transition-state theory on rev-vdW-DF2//r²SCAN+rVV10 run on amorphous TiO2 with 4.1 OH per nm², carrying the product of O-H* + MoCp2H2 → O-MoH(C5H5)2* + H2, reaction MoH(C5H5)2* + H2 → MoH2(C5H5)* + CpH, 1.46 nm² cell, gas at 10 Pa (remark: not checked against measurements; a lower path may exist; one patch of a glass that a learned potential made; the adsorbed and transition states count from slightly different forms of the surface; the reference surface relaxed to a lower form; the surface rearranged as it relaxed; with estimated vibrations) finished: log10 of the rate constant of the reaction from the adsorbed state in s⁻¹ (250 °C) = -5.6
rev-vdW-DF2//r²SCAN+rVV10 run on amorphous MoO3 with an OH density of 4.1 nm⁻², as a model of native Mo oxide, reaction C4H12NOSi* + H* → C4H13NOSi at a full inhibitor layer of bis(dimethylamino)dimethylsilane (bound by SiMe2(NMe2)2 + H* → SiC4H12N* + C2H7N; 2.0 per nm²), 1.46 nm² cell (remark: r2SCAN+rVV10 missed its lab check on layers' densities and losses; one patch of a glass that a learned potential made) finished: activation barrier = 1.58 eV, reaction energy (to the separated products) = 1.90 eV
r²SCAN+rVV10 run on clean TiN(100), reaction Y(MeCp)3 → Y(MeCp)2* + MeCp* (Y(MeCp)3 = tris(methylcyclopentadienyl)yttrium), 1.16 nm² cell (remark: not checked against measurements; the path was followed in a higher electronic state) finished: reaction energy (from the separated reactants to the adsorbed products) = -1.44 eV
r²SCAN+rVV10 run on H/Si0.5Ge0.5(100)-(2×1) (two H per dimer, one on each atom), reaction Ge-H* + MoOCl4 → Ge-Cl* + MoHOCl3, 1.22 nm² cell (remark: one random arrangement of the alloy) finished: Ge-Cl distance at the transition state (a bond that the reaction forms) = 2.41 Å, Mo-H distance at the transition state (a bond that the reaction forms) = 1.78 Å, Ge-H distance at the transition state (a bond that the reaction breaks) = 1.90 Å, lower bound on the transition state's imaginary frequency = 60 cm-1